Computed values

r²SCAN+rVV10 with HSE06 band edges run on Po4 Rb1 Sb2 [P-1], H_{i}, under the most favorable growth conditions for the defect (remark: further charges may be stable) finished: formation energy with Fermi level at valence band top (charge +1) = 1.27 eV, formation energy with Fermi level at valence band top (charge -1) = 2.12 eV
r²SCAN with HSE06 band edges run on BaAgScS3 [Pnma], Ba vacancy, in the growth that favours it most finished: formation energy with Fermi level at valence band top (charge 0) = 1.85 eV, formation energy with Fermi level at valence band top (charge -1) = 1.88 eV, formation energy with Fermi level at valence band top (charge -2) = 2.02 eV
r²SCAN with HSE06 band edges run on Hf2ZrPt4Sb4 [I-42m], O on Sb's site, site 4c at 0 0.5 0, in the growth that favours it most (remark: further charges may be stable) finished: formation energy with Fermi level at valence band top (charge +1) = 5.41 eV, formation energy with Fermi level at valence band top (charge 0) = 5.38 eV, formation energy with Fermi level at valence band top (charge -1) = 6.06 eV, formation energy with Fermi level at valence band top (charge -2) = 7.17 eV
r²SCAN with HSE06 band edges run on B-Ta2O5 [C2/c], interstitial Mg, in the growth that favours it most (remark: further charges may be stable) finished: formation energy with Fermi level at valence band top (charge +2) = -7.02 eV
r²SCAN with HSE06 band edges run on O6 Sr3 W1 [R-3], La_{Sr}, under the most favorable growth conditions for the defect (remark: further charges may be stable) finished: formation energy with Fermi level at valence band top (charge +1) = -3.29 eV, formation energy with Fermi level at valence band top (charge 0) = 0.46 eV
r²SCAN with HSE06 band edges run on Al1 Bi1 Ni2 Ti2 [I-42d], N_{Bi}, under the most favorable growth conditions for the defect finished: formation energy with Fermi level at valence band top (charge 0) = 6.38 eV, formation energy with Fermi level at valence band top (charge -1) = 6.79 eV, formation energy with Fermi level at valence band top (charge -2) = 7.46 eV, formation energy with Fermi level at valence band top (charge -3) = 8.27 eV, formation energy with Fermi level at valence band top (charge -4) = 9.12 eV
r²SCAN+rVV10 with HSE06 band edges run on CuAsO4 [C2/m], interstitial H, in equilibrium with the phases into which the crystal would decompose finished: formation energy with Fermi level at valence band top (charge +1) = -1.36 eV, formation energy with Fermi level at valence band top (charge 0) = 0.13 eV
r²SCAN with HSE06 band edges run on zincblende Ge0.5Si0.5, Ce_{Si}, under the most favorable growth conditions for the defect finished: formation energy with Fermi level at valence band top (charge +2) = 3.75 eV, formation energy with Fermi level at valence band top (charge +1) = 3.27 eV, formation energy with Fermi level at valence band top (charge 0) = 3.88 eV, formation energy with Fermi level at valence band top (charge -1) = 4.54 eV, formation energy with Fermi level at valence band top (charge -2) = 5.92 eV, formation energy with Fermi level at valence band top (charge -3) = 7.60 eV
r²SCAN with HSE06 band edges run on Ga4 O9 Sr3 [P-1], Tb_{Sr}, 2i site at (0.06, 0.05, 0.19), under the growth conditions most favorable for the defect (remark: further charges may be stable) finished: formation energy with Fermi level at valence band top (charge +1) = -2.94 eV
r²SCAN+rVV10 with HSE06 band edges run on stibnite Sb2S3 [Pnma], Mg_{Sb}, Wyckoff 4c, x = 0.03, y = 0.25, z = 0.17, in the chemical potential limit that most favors the defect finished: formation energy with Fermi level at valence band top (charge +1) = 0.42 eV, formation energy with Fermi level at valence band top (charge -1) = 1.40 eV
r²SCAN with HSE06 band edges run on ordered BeGe0.5Si0.5As2 [I-4], Fe_{Ge}, under the most favorable growth conditions for the defect finished: formation energy with Fermi level at valence band top (charge +1) = 1.85 eV, formation energy with Fermi level at valence band top (charge 0) = 1.49 eV, formation energy with Fermi level at valence band top (charge -1) = 1.83 eV, formation energy with Fermi level at valence band top (charge -2) = 3.13 eV
r²SCAN+rVV10 with HSE06 band edges run on Ba5Se4S [Immm], Ba vacancy, site 2a at 0 0 0, in the growth that favours it most (remark: further charges may be stable) finished: formation energy with Fermi level at valence band top (charge +4) = 1.49 eV, formation energy with Fermi level at valence band top (charge +3) = 1.62 eV, formation energy with Fermi level at valence band top (charge +2) = 1.64 eV, formation energy with Fermi level at valence band top (charge +1) = 2.41 eV, formation energy with Fermi level at valence band top (charge 0) = 3.07 eV, formation energy with Fermi level at valence band top (charge -1) = 3.27 eV